Computed values

* Pb3Hg3SeTe4S in #8: MS0 (remark: doubtful: it includes the strain energy of another functional's geometry) ΔE_mix vs. Cm Pb3Hg3SeTe5 and Cm Pb3Hg3SeS5 20.74 meV per atom